r2SCAN+U run on Pt2TiO6 (Pbcn, no. 60) finished: share of the positive part of the expansion at 300 K that modes with a negative Grüneisen parameter cancel, by r2SCAN+U = 0.00 %, mean linear thermal expansion at 300 K in the full quasi-harmonic approximation by r2SCAN+U = 5.0 10⁻⁶/K
r2SCAN+U run on Mg9Fe3Al8Si12O48 (C2, no. 5) finished: share of the positive part of the expansion at 300 K that modes with a negative Grüneisen parameter cancel, by r2SCAN+U = 0.00 %, mean linear thermal expansion at 300 K in the full quasi-harmonic approximation by r2SCAN+U = 10.3 10⁻⁶/K, thermoelastic relaxation strength at 300 K by r2SCAN+U = 14.78 parts per thousand